Computed values

the gas-phase dissociative ionization e⁻ + WOF2 → WF2⁺ + O + 2 e⁻ was studied in r²SCAN-D4//ωB97X-D3(BJ) (remark: not checked against measurements), where its thermochemical threshold energy at 0 K equals 16.04 eV.